r2SCAN+rVV10 predicts that Cs2LiYAt6 in Fm-3m has a 5p-projected electron count per Cs site in the occupied bands of 6.0, a centroid of the occupied Cs 5p PDOS (E_VBM = 0) of -7.98 eV, a 4d-projected electron count per Y site in the occupied bands of 1.8, a centroid of the occupied Y 4d PDOS (E_VBM = 0) of -2.22 eV, a 6p-projected electron count per At site in the occupied bands of 5.5 and a centroid of the occupied At 6p PDOS (E_VBM = 0) of -1.44 eV.
r2SCAN+rVV10 gives the cesium silver zinc sulfide CsAgZnS₂ in Cmme a 5p-projected electron count per Cs site in the occupied bands of 6.0, a centroid of the occupied Cs 5p PDOS (E_VBM = 0) of -8.39 eV, a 4d-projected electron count per Ag site in the occupied bands of 9.8, a centroid of the occupied Ag 4d PDOS (E_VBM = 0) of -3.62 eV, a 3d-projected electron count per Zn site in the occupied bands of 10 and a centroid of the occupied Zn 3d PDOS (E_VBM = 0) of -6.28 eV.